Ge7Si6C in R3m | MACE-MPA-0 (machine-learned potential) | atomic volume: 20.5 Å³/atom
trigonal IrSr6O in P-31m, no. 162, [0001] axis strained uniaxially by +0.8% | r2SCAN+SOC | atomic volume: 40.5 Å³/atom
monoclinic NiCoZr2Si2 in C2/m, no. 12, [100] axis strained uniaxially by +0.75% | PET-OMat-S (machine-learned potential) | atomic volume: 15.0 Å³/atom
tetragonal TiY4P5 in I4/m, no. 87 | PBEsol | atomic volume: 20.4 Å³/atom
PtPd3Ge2 in P-6m2 | PBEsol | atomic volume: 14.8 Å³/atom
monoclinic Cd2MgTe3 in Cc, no. 9, [010] axis strained uniaxially by +0.5% | PBEsol | atomic volume: 33.7 Å³/atom
monoclinic In3Te2S2 in C2/m, no. 12 | PBEsol | atomic volume: 27.6 Å³/atom
tetragonal AlS in I4/mmm, no. 139 | r2SCAN | atomic volume: 17.3 Å³/atom
rhombohedral ZnCu2CdSc4 in R-3m, no. 166, (0001)-plane biaxial strain: +0.75% | HSE06 | atomic volume: 19.2 Å³/atom
monoclinic Bi6Se4S2Te3 in Cm, no. 8 | rev-vdW-DF2 | atomic volume: 30.2 Å³/atom
CeGa in R-3m | OFR2 | atomic volume: 20.8 Å³/atom
cubic CoTi in Pm-3m, no. 221, (110)-plane biaxial strain: +1% | MEAM (force field) | atomic volume: 12.6 Å³/atom